| compound | case | functional | remark | result |
|---|---|---|---|---|
| [Cu(C2H3N3)(H2O)2]⁺ in aqueous solution | T-shaped, singlet, ligand bound by 1 ring N, protonated at ring N; ligand, in any protonation state: 1,2,3-triazole | ωB97M-V/SMD//B3LYP-D4 with no outer waters | - | Wiberg bond order between copper and the coordinated ring nitrogen 0.26; minimum Cu–water Wiberg bond order 0.05; greatest Cu–O_w Wiberg index among the water ligands 0.17 |
| [Cu(C6H4NO2)(H2O)] in water | distorted T-shaped, singlet, ligand bound by 1 carboxyl O and 1 ring N; ligand, in any protonation state: picolinate | ωB97M-V/SMD//B3LYP-D4 with no outer waters | a structure keeps a stray imaginary mode | Wiberg bond order between copper and the coordinated ring nitrogen 0.23; Wiberg bond index between Cu and the carboxyl O of the ligand 0.07; Cu–OH₂ bond order (Wiberg) 0.18 |